crystal & case & method & remark & enthalpy of mixing from the two-dimensional end members Ge$_2$SeTe and Ge$_2$STe of the same structure type [meV atom⁻¹] \\
\hline
Ge$_8$SeS$_3$Te$_4$ & two-dimensional structure & LDA & doubtful: it includes the strain energy of another functional's geometry & -0.596 \\